DFT results

We ran r²SCAN+rVV10 on Ba2Cu3P (Pmm2) and found that its computed band gap is 0.00 eV.

We ran rVV10 on At$_2$Br (C2) (remark: without LO-TO splitting) and found that its top zone-centre optical mode is 148 cm^-1.

We ran r²SCAN on Ga$_2$CuAsS$_2$ (I-4m2) and found that its mean atomic volume is 20.0 Å³/atom.

When AuAgBeGeS$_4$ (I-4) is calculated with DFT-LDA, the mean atomic volume is 18.7 Å³/atom.

We ran rVV10 on TiZr2S2Se4 (C2/m) (+2.25% biaxial strain in the (010) plane) and found that its mean atomic volume is 24.8 Å³/atom.

When CrBaF$_6$ (R-3m) is calculated with MVS, the electronic density of states near the Fermi level (within about 0.2 eV) is 0.844 states/eV per atom, the spin polarisation near the Fermi level is 100 % and the highest spin magnetic moment among all atomic sites is 2.057 Bohr magnetons.

We ran r²SCAN+SOC on Rb3K2AgBiSb (R3m) and found that its heat of formation is -0.49 eV atom⁻¹.

When InSc$_2$LuN$_4$ (P4/mmm) is calculated with HSE, the computed band gap is 1.43 eV.

When PdNiCuIn (I-4m2) is calculated with MACE-MPA-0 (machine-learned potential), the VRH shear modulus G is 41.74 GPa, the isotropic Young's modulus in the Voigt–Reuss–Hill (VRH) scheme is 113.4 GPa, the elastic constant C$_{11}$ is 168.6 GPa, the elastic constant C$_{12}$ is 101.6 GPa, the elastic constant C$_{13}$ is 126.2 GPa and the elastic constant C$_{33}$ is 158.0 GPa.

We ran r²SCAN on In$_2$SbBi (P-4m2) and found that its mean atomic volume is 36.9 Å³/atom.

We ran r²SCANh on Ga$_5$P$_2$As$_2$Sb (R3m) (pressure: 6 GPa) and found that its computed direct band gap is 0.928 eV.

We ran GGA-PBEsol on SnPdAg (R-3m) and found that its lowest optical-branch frequency at the BZ center (negative for an imaginary mode) is 52.75 cm^-1, its phonon contribution to the basal-plane electrical resistivity at room temperature is 10.34 micro-ohm cm, its c-axis resistivity due to electron-phonon scattering at room temperature is 25.44 micro-ohm cm, its e-ph coupling constant is 0.409 and its electron mean free path (EMFP) at room temperature is 9.574 nm.